Computed values

formula  symmetry  system  theory  remark  electron affinity [eV]
(010)-oriented ZnCdMg$_2$Se$_4$ surface  Cm, No. 8  4.2 Å thick layer  HISS  -  3.10
(100)-oriented MgC$_2$ surface  P4$_2$/mnm, No. 136  15.7 Å thick layer  r²SCAN  -  4.20
gamma-TeO2  P212121  (100) surface, 10.7 Å film  r²SCAN  -  3.71
BiSbSeTe2  -  sheet  GGA-PBEsol  doubtful  4.47
(100)-oriented orthorhombic perovskite GaYO$_3$ surface  -  11.1 Å thick layer  r2SCAN+D3(BJ)-ATM  -  3.11
(100)-oriented GaMgAs surface  C2, No. 5  14.8 Å thick layer  HSE  -  4.16
CoC$_4$N$_2$H$_4$Cl$_2$  -  Si on the C site in a sheet, 1/8 substitution  HISS  doubtful: the run may have ended in a false, metastable or unconverged electronic or spin state  3.96
(110)-oriented NiY$_2$F$_8$ surface  C2/m, No. 12  5.5 Å thick layer  r2SCAN+rVV10  -  2.10